With r2SCAN+rVV10, we obtain for La4Au3Sb8 (P-4m2) a density of electronic states at ε_F of 0.30 per eV per atom.
Calculations on Li2PbTiO4 (Pmn21) with DFT (r2SCAN) yield a Pb 6s orbital occupancy per atom of 1.7, an occupied Pb 6s band centre relative to the VBM of -5.49 eV, a Pb 6p orbital occupancy per atom of 1.0, an occupied Pb 6p band centre relative to the VBM of -2.93 eV, a Ti 3d orbital occupancy per atom of 2.1 and an occupied Ti 3d band centre relative to the VBM of -2.80 eV.